First-principles data

Al(CH3CH(CH3)O) adsorbed on Al-terminated Al3Ti(110)
functional: optB88-vdW//rev-vdW-DF2
remark: the same calculation in rev-vdW-DF2 missed its lab check
energy of formation from Al(s), CH<sub>4</sub>(g), H<sub>2</sub>O(g) and H<sub>2</sub>(g): 0.52 eV

monocation [Co(C<sub>6</sub>H<sub>4</sub>NO<sub>2</sub>)(H<sub>2</sub>O)<sub>4</sub>]⁺ in water solution, octahedral, quartet, ligand bound by 1 carboxyl O and 1 ring N; ligand, in any protonation state: picolinate
functional: ωB97M-V/SMD//B3LYP-D4 with 12 explicit outer waters
sum of IAO charges on the outer-shell water molecules: 0.30 e

Mo(NH)(CO)<sub>3</sub>* → Mo(NH)(CO)<sub>2</sub>* + CO* on the Mo/N-terminated β-Mo<sub>2</sub>N(001) surface
functional: harmonic transition-state theory on rev-vdW-DF2
remark: this method missed its lab check on barriers; only an estimate, as no saddle converged
log10 k<sub>fwd</sub> (s⁻¹) at 200 °C: 8.9
log10 k<sub>fwd</sub> (s⁻¹) at 300 °C: 9.6
log10 k<sub>fwd</sub> (s⁻¹) at 400 °C: 10.1
log10 of the reverse rate constant in s⁻¹ at 300 °C, per site at unit coverages: 8.3

MgGa<sub>2</sub> (P6<sub>3</sub>/mmc, #194), r2SCAN-optimized geometry
functional: PBEsol
ballistic-limit conductance per cross-sectional area, current crossing the (0001) plane: 0.448 ×10¹⁵ S/m²
ballistic-limit conductance per cross-sectional area, current crossing the (10-10) plane: 0.549 ×10¹⁵ S/m²
ballistic-limit conductance per cross-sectional area, current crossing the (11-20) plane: 0.563 ×10¹⁵ S/m²
ballistic-limit conductance per cross-sectional area, current crossing the (10-11) plane: 0.542 ×10¹⁵ S/m²